Simulation summary

Formula, Space group, Theory, Remark, Highest-frequency Γ mode without LO–TO splitting [1/cm]
trigonal GaInScN3, "P3m1, #156", PBEsol, without LO-TO splitting, 617
WIrO4, Cmmm, MACE-MPA-0 (machine-learned potential), doubtful: it relaxed to a cell whose proportions differ from the given one's by over 8%; without LO-TO splitting, 554
PdNi, P-6m2, PET-OMat-S (machine-learned potential), without LO-TO splitting, 245
orthorhombic Ni3Pd2, "Immm, #71", MACE-MPA-0 (machine-learned potential), without LO-TO splitting, 226